First-principles data

| Formula | Case | Method | Result |
|---|---|---|---|
| isolated F⁰–Tc⁰ atom pair | lowest-lying state found, taken as positive with the positive pole at Tc | scalar-relativistic r2SCAN | dipole moment (0.2 Å apart) -0.23 D; dipole moment (0.25 Å apart) 0.10 D; dipole moment (0.3 Å apart) 0.10 D; dipole moment (0.35 Å apart) -0.09 D; dipole moment (0.4 Å apart) -0.37 D; dipole moment (0.45 Å apart) -1.04 D |
| isolated Sr⁰–I⁰ atom pair | lowest-lying state found, taken as positive with the positive pole at I | scalar-relativistic r2SCAN | dipole moment (2.4 Å apart) -3.15 D; dipole moment (2.6 Å apart) -3.62 D |